Simulation summary

compound & space group & case & method & result & expt. \\
\hline
akimotoite (magnesium metasilicate) & R$\bar{3}$ & T = 300 K & r2SCAN & lattice thermal conductivity (a) 28 W/(m K); lattice thermal conductivity (b) 28 W/(m K); lattice thermal conductivity (c) 20 W/(m K) & MgSiO3 (enstatite, Pbca): thermal conductivity 4.34 W/(m K) (293 K) \\
magnesium silicon diphosphide (MgSiP$_{2}$) & Pna2$_{1}$ & T = 600 K & r2SCAN & lattice thermal conductivity (a) 9.4 W/(m K); lattice thermal conductivity (b) 10 W/(m K); lattice thermal conductivity (c) 9.5 W/(m K) & - \\
Sr$_{2}$Bi$_{2}$O$_{5}$ & P2$_{1}$/m & T = 600 K & r2SCAN & lattice thermal conductivity 1.7 W/(m K); isotopically pure lattice thermal conductivity 1.7 W/(m K); lattice thermal conductivity in 100 nm grains 1.3 W/(m K); lattice thermal diffusivity 0.80 mm²/s; isochoric heat capacity 2.09 MJ/(m³ K); heat capacity weighted anharmonic linewidth percent of frequency 6.7 & - \\
Y$_{2}$VO$_{4}$(PO$_{4}$) & I$\bar{4}$m2 & T = 300 K & r2SCAN & lattice thermal conductivity (a) 8.0 W/(m K); lattice thermal conductivity (b) 8.0 W/(m K); lattice thermal conductivity (c) 11 W/(m K) & - \\
LaMn$_{2}$SiN & Cmcm & T = 300 K & r2SCAN & lattice thermal conductivity 10 W/(m K); isotopically pure lattice thermal conductivity 10 W/(m K); lattice thermal conductivity in 100 nm grains 5.9 W/(m K); lattice thermal diffusivity 4.6 mm²/s; isochoric heat capacity 2.26 MJ/(m³ K); heat capacity weighted anharmonic linewidth percent of frequency 0.83 & - \\
CdZnS2 & Pna21 & at 300 K & r2SCAN & lattice thermal conductivity (a) 8.7 W/(m K); lattice thermal conductivity (b) 9.7 W/(m K); lattice thermal conductivity (c) 9.7 W/(m K) & - \\
CaY$_{2}$S$_{4}$ & Pnma & T = 300 K & r2SCAN & lattice thermal conductivity 3.5 W/(m K); isotopically pure lattice thermal conductivity 3.5 W/(m K); lattice thermal conductivity in 100 nm grains 2.5 W/(m K); lattice thermal diffusivity 2.2 mm²/s; isochoric heat capacity 1.61 MJ/(m³ K); heat capacity weighted anharmonic linewidth percent of frequency 1.5 & - \\
InGa2As3 & Cc & at 600 K & r²SCAN+rVV10 & lattice thermal conductivity (a) 8.0 W/(m K); lattice thermal conductivity (b) 7.2 W/(m K); lattice thermal conductivity (c) 7.5 W/(m K) & - \\